First-principles data

vacancy-compensated La-doped Pca2₁ Hf0.5Zr0.5O2, La on 12.5% of cation sites and vacancies on 3.12% of O sites, film constrained in plane to the (001) net of the polar phase, biaxially strained by 0%, own lowest-energy orientation, alloy modeled by one Hf14Zr14La4O62 SQS by r2SCAN+rVV10 → mean Bader charge of La 2.15 e, mean Bader charge of Hf 2.72 e, mean Bader charge of Zr 2.67 e, mean Bader charge of O -1.36 e